At the PBE0-D3(BJ) on r2SCAN+rVV10 geometries level, one HCl molecule in amorphous SiO₂ (densified) (passing through a ring of 10 Si and 10 O at one periodic cell's bottleneck, centred 2.08 Å from the nearest atom of the undisturbed structure, closest contact 1.97 Å between H of the gas and O of the glass) (remark: not checked against measurements; the glass is a bond-switching model; for the intact gas, which may also react with the glass) shows an energy barrier for permeation from the gas phase to the highest saddle point on the most favourable path through the glass of 1.65 eV and a percolation barrier for diffusion through the glass, measured from the deepest site of 2.04 eV.